First-principles data

A surface Al atom (bonded to 3 N, and to C of the adsorbate; 0.1 Å above the adsorbate-free surface's top heavy atom) beside reacted AlMe3 (split into C2H6Al (on Al and N) and CH3 (on Al)) on pristine AlN (10-10) facet (adsorbed at a surface density of 1.08 × 10¹⁴ per cm²) was studied in HSE06 ΔSCF on r2SCAN+rVV10 geometries (remark: its lab check passed, but had no case like this; other products may be lower), where its aluminum 2p3/2 core-electron binding energy shift (ΔCEBE) from the same level in the substrate equals -0.06 eV.

A surface Al atom (bonded to 6 Ru and 3 Al, and to Cl of the adsorbate; level with the adsorbate-free surface's top heavy atom; one of 2 alike) beside reacted GaCl3 (split into ClGa (on Ru) and 2 × Cl (on Al and Ru)) on pristine RuAl (110) facet (adsorbed at a surface density of 1.00 × 10¹⁴ per cm²) was studied in r2SCAN ΔSCF on r2SCAN+rVV10 geometries (remark: its lab check passed, but had no case like this; other products may be lower), where its aluminum 2p3/2 core-electron binding energy shift (ΔCEBE) from the same level in the substrate equals 0.66 eV, its ΔBE_initial(Al 2p3/2) vs. substrate peak equals 0.79 eV and its Al 2p3/2 final-state shift vs. the substrate line equals -0.13 eV.

A surface Al atom (bonded to 6 O; 0.7 Å below the adsorbate-free surface's top heavy atom) beside the adsorbed product of the step SiMe2(NMe2)2 → SiMe2(NMe2)* + NMe2* on clean α-Al2O3(0001) (adsorbed at a surface density of 0.73 × 10¹⁴ per cm²) was studied in HSE06 ΔSCF on r2SCAN+rVV10 geometries (remark: its lab check passed, but had no case like this; the product may have lower forms), where its aluminum 2p3/2 core-electron binding energy shift (ΔCEBE) from the same level in the substrate equals 0.20 eV.

Within PBEsol ΔSCF on r2SCAN+rVV10 geometries, an Al atom (bonded to 3 Cl, and to O of the surface) of intact adsorbed Al2Cl6 on α-cristobalite SiO2(101) with 4.9 single silanols per nm² (coverage 0.61 per nm²) (remark: not checked against measurements; partly dissociated, with a bond stretched by over 18%; at best metastable, as a reacted form is lower) is found to have a XPS chemical shift of Al 2p3/2 vs. Al bonded to 4 Cl in Al2Cl6(g) of -0.98 eV.

Within RPBE ΔSCF on r2SCAN+rVV10 geometries, a surface Al atom (bonded to 6 Ni and 2 Al, and to N of the adsorbate; 0.2 Å above the adsorbate-free surface's top heavy atom) beside intact adsorbed N2H4 on pristine NiAl (110) facet (adsorbed at a surface density of 1.08 × 10¹⁴ per cm²) (remark: its lab check passed, but had no case like this) is found to have an aluminum 2p3/2 core-electron binding energy shift (ΔCEBE) from the same level in the substrate of 0.25 eV.

Within PBEsol ΔSCF on r2SCAN+rVV10 geometries, an Al atom (bonded to 2 C and Cl, and to O of the surface) of intact adsorbed AlMe2Cl on TiN(111), with a full layer of O in the places of the next N, and H on one O in three (coverage 1.08 per nm²) (remark: not checked against measurements; an idealized termination) is found to have a ΔEB(Al 2p3/2) relative to Al bound to 2 C and Cl in gaseous Me2AlCl, after adding the work function Φ of the adsorbate-free surface of -3.38 eV.

Within PBEsol ΔSCF on r2SCAN+rVV10 geometries, an Al atom (bonded to 2 C and Cl, and to O of the surface) of intact adsorbed AlMe2Cl on pristine MgO (100) facet (adsorbed at a surface density of 0.71 × 10¹⁴ per cm²) (remark: not checked against measurements) is found to have an Al 2p3/2 core-electron binding energy shift (ΔCEBE) relative to Al attached to 2 C and Cl in an isolated (CH3)2AlCl molecule of -2.86 eV.

Within RPBE ΔSCF on r2SCAN+rVV10 geometries, an Al atom (bonded to 2 C and Cl, and to Si and Ti of the surface) of intact adsorbed AlMe2Cl on bare, unpassivated (001) surface of the C54 polymorph of TiSi2 (adsorbed at a surface density of 0.64 × 10¹⁴ per cm²) (remark: not checked against measurements; the thin slab distorts; the surface is metastable, as it has a lower form; at best metastable, as a reacted form is lower) is found to have a ΔEB(Al 2p3/2) relative to Al bound to 2 C and Cl in gaseous Me2AlCl, after adding the work function Φ of the adsorbate-free surface of -3.31 eV.